Simulation summary

[DFT-r2SCAN] orthorhombic Li2MgI4 in Imma: ΔE relative to the Cmmm configuration = 54.84 meV atom⁻¹
[DFT (LDA)] monoclinic Ni3Cu2Co2 in C2/m: computed energy band gap = 0.00 eV
[DFT-HSE06] rhombohedral ordered Cs1.5K1.5P in R-3m: volume = 50.2 A^3/atom
[DFT-HSE06] monoclinic BaScAgSe3 in P2_1/m, -1.6% biaxial strain in the (001) plane: computed direct gap E_g,dir = 1.550 eV
[SevenNet-0 (machine-learned potential)] tetragonal In2AsBi in I-42d: enthalpy of formation = -0.08 eV/atom
[r2SCAN+rVV10] rhombohedral MnAl2TiO6 in R3, +1% biaxial strain in the (0001) plane, other dimensions held (remark: not the ground state): largest local spin magnetic moment μ_spin = 4.233 Bohr magnetons, strain-induced change in total energy = 3.387 meV atom⁻¹, average in-plane normal stress (+ tensile, − compressive) = 5.637 GPa
[DFT-r2SCAN] Mg6Ag2Ga in P-3m1: lattice parameter a = 4.772 Å, lattice parameter c = 8.817 Å, density = 4.118 g/cm3, average nearest-neighbor distance ⟨d_NN⟩ = 2.802 Å
[PET-OMat-S (machine-learned potential)] monoclinic Ga6PAs5 in Cm, -3% biaxial strain in the (010) plane, other dimensions held: strain-induced change in total energy = 21.08 meV atom⁻¹, average in-plane normal stress (+ tensile, − compressive) = -5.161 GPa
[MACE-MPA-0 (machine-learned potential)] tetragonal Ag5NO4Se in P4/nmm: wavenumber of the lowest-lying optical phonon at the Brillouin zone centre (negative if imaginary) = 33.86 1/cm
[DFT-PBEsol] rhombohedral Li3WO3H3 in R3: c33 = 71.07 GPa, c44 = 16.02 GPa, Poisson's ratio (Voigt–Reuss–Hill average) = 0.290, aggregate compressional wave velocity V_P = 4.366 km/s, polycrystalline transverse sound velocity = 2.374 km/s, Debye temperature from elastic constants = 367.1 K
[DFT-HSE06] rhombohedral ordered In0.4Ga0.6As0.2Sb0.8 in R3m: computed energy band gap = 0.17 eV
[DFT (LDA)] C13H17Br2N5O2Pt in P-1 (remark: doubtful: it includes the strain energy of another functional's geometry): enthalpy of formation = -0.30 eV/atom
[r2SCAN+rVV10] Mo2O2ICl7 in P1, -0.75% biaxial strain in the (100) plane: volume = 23.9 A^3/atom
[r2SCAN+D3(BJ)] monoclinic Sn3Se3S2Te in Cm: enthalpy of formation = -0.41 eV/atom
[DFT-HSE06] orthorhombic Hg2ZnSSe2 in Cmc2_1: computed energy band gap = 0.78 eV
[mBJ] beta-CrPO4, spins alternating (001) planes: largest local spin magnetic moment μ_spin = 2.746 Bohr magnetons [expt.: CrPO4 (β, CrVO4 type, Cmcm): ordered moment 2.5 μB (for Cr, neutron diffraction)]
[DFT-r2SCAN] cubic ScMn2 in Fd-3m (remark: doubtful: the run may have ended in a false, metastable or unconverged electronic or spin state): density of states N(E) averaged over approximately E_F ± 0.2 eV = 1.374 states/eV per atom, spin polarisation near the Fermi level = -17.94 %, largest local spin magnetic moment μ_spin = 1.264 Bohr magnetons
[HISS+SOC] Au2Pb5 in R-3m, at 1 GPa: density of states N(E) averaged over approximately E_F ± 0.2 eV = 0.363 states/eV per atom
[mTASK] C20H17N3O3 in P1 (remark: doubtful): conduction-band effective mass = 7.72 m0
[PET-OMat-S (machine-learned potential)] tetragonal PtIn3 in I4/mmm: enthalpy of formation = -0.05 eV/atom
[DFT-r2SCAN] HfRhCuZn in I-4m2: enthalpy of formation = -0.47 eV/atom
[PET-MAD-S 1.6 (machine-learned potential)] trigonal Sb2Au2Sn in P3m1: c44 = 21.23 GPa, Poisson's ratio (Voigt–Reuss–Hill average) = 0.405, aggregate compressional wave velocity V_P = 2.777 km/s, polycrystalline transverse sound velocity = 1.109 km/s, Debye temperature from elastic constants = 127.7 K
[DFT-PBEsol] rhombohedral NiLa2MnO6: volume = 11.3 A^3/atom
[CHGNet 0.3.0 (machine-learned potential)] rhombohedral ordered Ga0.25Al0.75As in R3m, -3% biaxial strain in the (0001) plane, other dimensions held: strain-induced change in total energy = 14.45 meV atom⁻¹, average in-plane normal stress (+ tensile, − compressive) = -3.446 GPa